First-principles data

Task: estimate the HSE06 on r2SCAN geometries result for an O atom (bonded to 1 In and 2 Ga at 1.83 to 2.13 Å) in amorphous InGaZnO4 (cooled at 3 K/ps) (defect-free, quenched sample 1) (remark: such values missed their lab check; a learned potential made the glass).
Answer: NQCC C_Q for ¹⁷O 6.31 MHz